LDA gives Ba2LaNbO6 (C2/m) (+1% uniaxial strain along [010]) a computed smallest direct gap of 3.187 eV.

r²SCAN gives ZnSnSb2 (I-42d) a computed smallest direct gap of 0.178 eV. As measured, it has a band gap of 0.4 eV (chalcopyrite, 298 K).